1. OH-terminated α-cristobalite SiO₂(101) bearing 4.9 single Si–OH groups per square nanometer, C atom (in a molecule with no bond to the surface; bonded to 3 C and Ru; one of 3 alike) of intact adsorbed (2,4-dimethylpentadienyl)(ethylcyclopentadienyl)ruthenium, θ = 0.61 nm⁻²: PBEsol ΔSCF on r²SCAN+rVV10 geometries (remark: its lab check passed, but had no case like this) binding energy Eb of the carbon 1s level with respect to the vacuum level of the surface without adsorbates (calibrated to one measured line) 290.52 eV